DFT results

- RbAsTe2 in R3m: PBEsol+D3(BJ) electron effective mass 0.12 m0
- PdY2Ge in Amm2: PBEsol resistivity ρ at 300 K 47.3 μΩ cm
- Zn3Hg2MgTe6 in P3m1, uniaxial [0001] strain of -2.4%: vdW-DF3-opt1 ΔE vs. the undeformed cell 4.051 meV per atom, uniaxial stress (tension positive) -1.611 GPa
- SnSrSeO6 in P312, same cell size and shape as CaSnSeO6: r2SCAN frequency of the lowest Γ-point optical mode (negative values denote imaginary frequencies) 98.84 cm^-1, ε∞ (isotropic average) 3.405, direction-averaged n(0) 1.845, birefringence (ne − no) -0.166
- MgAs2P2 in P2_1/c: AM05 shear modulus (VRH average) 30.61 GPa, Young's modulus (Voigt–Reuss–Hill average) 76.59 GPa, maximum zone-centre vibrational frequency of the computational cell 417.1 cm^-1, Poisson's ratio νH in the Hill approximation 0.251, isotropic aggregate VP 5.012 km/s, polycrystalline transverse sound velocity 2.890 km/s
- GaSb6P2As5 in R3m: PET-OMat-S (machine-learned potential) elastic modulus C11 57.16 GPa, elastic modulus C12 73.14 GPa, elastic modulus C13 8.52 GPa, elastic modulus C33 29.14 GPa, elastic modulus C44 13.85 GPa
- FeRuHfSc in F-43m: MACE-MPA-0 (machine-learned potential) shear modulus (VRH average) 82.01 GPa, Young's modulus (Voigt–Reuss–Hill average) 211.6 GPa, elastic modulus C11 318.8 GPa, elastic modulus C12 92.28 GPa, elastic modulus C44 65.93 GPa, Poisson's ratio νH in the Hill approximation 0.290
- GaZnBa in P6_3/mmc, same cell size and shape as SrZnGa: r2SCAN mean NN distance 2.850 Å, mean Ba-site bond distance (CN = 12) 3.366 Å
- Pt2IrNb3 in P4/mmm: r2SCAN E_f -0.68 eV per atom
- BiTa2K3O9 in P-3m1, (0001)-plane biaxial strain: +2.25%: r2SCAN frequency of the lowest Γ-point optical mode (negative values denote imaginary frequencies) 108.5 cm^-1
- Mg2SeBr2 in P-3m1: PET-OMAD-S+D3(BJ) (machine-learned potential) volume per atom 22.6 Å³ per atom
- SnIrCa in P4/nmm: PBEsol elastic modulus C33 108.2 GPa, elastic modulus C44 21.30 GPa, Poisson's ratio νH in the Hill approximation 0.283, isotropic aggregate VP 3.748 km/s, polycrystalline transverse sound velocity 2.062 km/s, elastic Debye temperature θD 242.3 K
- Fe3Se in Cmcm: r2SCAN net spin moment 2.18 Bohr magnetons per atom
- Sr3N2 in P-3m1: HSE06 density of states within about 0.2 eV of the Fermi energy 0.498 states/eV per atom
- V2CGa in R-3m: r2SCAN calculated density 6.403 g cm⁻³, mean NN distance 2.185 Å, a 2.919 Å, c-axis lattice parameter 19.36 Å, mean Ga-site bond distance (CN = 12) 2.821 Å; vs observed: V2CGa (P63/mmc): density = 6.39 g/cm³ (theoretical density from lattice parameters)
- NaHS in I4/m, (001)-plane biaxial strain: -1.2%: PBEsol volume per atom 16.2 Å³ per atom
- Rh2Zn in Fd-3m: PBEsol bulk modulus 191 GPa
- TiZrHfN3 in P3m1: PBEsol (remark: without LO-TO splitting) maximum zone-center phonon frequency (no LO-TO splitting) 559 cm^-1
- Sn3TeS3Se2 in Cm: HSE06+D3(BJ) E_f -0.44 eV per atom
- Co2ZrCa in P4/mmm: r2SCAN a 3.255 Å, c-axis lattice parameter 6.813 Å, calculated density 5.734 g cm⁻³, mean NN distance 2.784 Å
- IrCoNb2Zr2Si4 in C222: HSE06 calculated energy gap 0.00 eV
- Ni4RhTa in F-43m, +1.5% biaxial strain in (001), no Poisson relaxation: SevenNet-0 (machine-learned potential) frequency of the lowest Γ-point optical mode (negative values denote imaginary frequencies) -34.24 cm^-1
- La2Se3 in P-3m1: LDA frequency of the lowest Γ-point optical mode (negative values denote imaginary frequencies) 70.84 cm^-1, ε∞ (isotropic average) 8.814, direction-averaged n(0) 2.969, birefringence (ne − no) -0.018
- VCoGe in P63/mmc, -2.4% biaxial strain in the (0001) plane, other dimensions held: HSE06 (remark: without LO-TO splitting) maximum zone-center phonon frequency (no LO-TO splitting) 346 cm^-1
- Pb2SrCs2Se4 in C2/m, (001)-plane biaxial strain: -1%: PBEsol frequency of the lowest Γ-point optical mode (negative values denote imaginary frequencies) 28.24 cm^-1
- Nb2CrCN2 in Immm, (010)-plane biaxial strain: -1.5%: r2SCAN a 3.040 Å, b 4.365 Å, c-axis lattice parameter 9.187 Å, calculated density 7.569 g cm⁻³, mean NN distance 2.105 Å, d_min(Nb–first shell) 2.125 Å
- ZnCu3Sc2Mg2 in P-4m2: r2SCAN resistivity ρ at 300 K 18.0 μΩ cm
- InCuZnZr in F-43m: HSE06 calculated energy gap 0.00 eV
- ordered BeZnSe1.5Te0.5 in R3m: HSE06 calculated energy gap 1.90 eV
- ZnSr2 in I4/mcm: LDA (VWN) density of states within about 0.2 eV of the Fermi energy 1.055 states/eV per atom
- ZnSr2O2ClBr in I4mm: r2SCAN a 4.072 Å, c-axis lattice parameter 16.17 Å, calculated density 4.805 g cm⁻³, mean NN distance 2.438 Å
- InSe in Pnnm: GW (G0W0 from r2SCAN) calculated direct gap Eg,dir 2.089 eV; vs observed: InSe (rhombohedral, R3m): smallest direct gap = 1.35 eV